First-principles data

Within r2SCAN, the point defect V_{O}× in IrCa₃O₆ (R3̄, no. 148) (18f position, fractional coordinates 0.03, 0.19, 0.4, oxygen-rich environment) is found to have a defect formation enthalpy ΔHf of 3.4 eV.